Calculated properties

Q: What does LDA give for carbon tetrabromide (CBr4) [#121] (at a pressure of 1 GPa)?
A: The direction-averaged hole mass m_h (harmonic mean) is 0.990 m₀.

Q: What does TASK give for ordered Cd0.5Zn0.5Te [#115] (+3% [110] uniaxial strain)?
A: The direction-averaged hole mass m_h (harmonic mean) is 0.289 m₀ and the median energy of optical excitations is 5.520 eV.